Calculated properties

[LAK on r²SCAN geometries] a-InGaZnO (In:Ga:Zn = 3:1:2), O atom (bonded to 1 In, 1 Ga and 2 Zn at 1.90 to 2.32 Å), no defects, quench #3 (remark: such values missed their lab check; a learned potential made the glass): electric quadrupole coupling constant C_Q of the O-17 nucleus = -2.18 MHz
[r²SCAN] low-density amorphous structure of InGaZnO₄ at 5.24 grams per cubic centimetre, O atom (bonded to 1 In and 2 Ga; 3.82 Å from the defect) at interstitial H (charge +1; as a hydroxyl; nearest metals Ga at 2.3 Å, Zn at 2.5 Å, In at 2.6 Å, Ga at 2.8 Å and Zn at 3.4 Å) (remark: such values missed their lab check; a learned potential made the glass; includes a lasting rearrangement of the glass): electric quadrupole coupling constant C_Q of the O-17 nucleus = 5.67 MHz, quadrupole asymmetry parameter η = 0.75